Calculated properties

the reaction RuHCl3* → RuCl3* + H* on Ru(0001) by harmonic transition-state theory on rev-vdW-DF2 (remark: this method missed its lab check on barriers) -> log10 k$_{fwd}$ (s⁻¹) at 200 °C 9.5, log10 k$_{fwd}$ (s⁻¹) at 300 °C 10.3, log10 k$_{fwd}$ (s⁻¹) at 400 °C 10.9, log₁₀(k_−1/s⁻¹), reverse step, per site with θ = 1 for each reacting adsorbate, T = 300 °C 11.0